GaN, vacancy–Al defect pair (Vac(Ga)–Al(Ga)), charge 0, spin 3/2, about Cs symmetry, nucleus: Ga with 4 N at 1.92 to 1.96 Å, 1.92 Å from the atom with the most spin, mean of 2 alike, the higher in isotropic coupling's size of 2 such; PBEsol on HSE06 geometries; quadrupole coupling eQVzz/h of ⁶⁹Ga 8.83 MHz; net spin on the atom (in its Voronoi cell) 0.000 electrons
monoclinic ZnGaInO4 [P2/m, no. 10], F–Al defect pair (F(i)–Al(Ga)), Ga and Zn ordered in rows, charge 0, spin 1/2, about C1 symmetry, nucleus: Ga with 5 O at 1.87 to 2.14 Å, 3.44 Å from the atom with the most spin; PBEsol on HSE06 geometries; quadrupole coupling eQVzz/h of ⁶⁹Ga 5.40 MHz; net spin on the atom (in its Voronoi cell) 0.000 electrons
beta-Ga2O3 [C2/m], Mg on Ga's site next to interstitial H, charge +1, spin 1/2, on the Ga site with 6 O at a mean 2.00 Å, about C1 symmetry, nucleus: Ga with 6 O at 1.93 to 2.11 Å, 2.11 Å from the atom with the most spin; r2SCAN on HSE06 geometries; quadrupole coupling eQVzz/h of ⁶⁹Ga 18.5 MHz; net spin on the atom (in its Voronoi cell) -0.006 electrons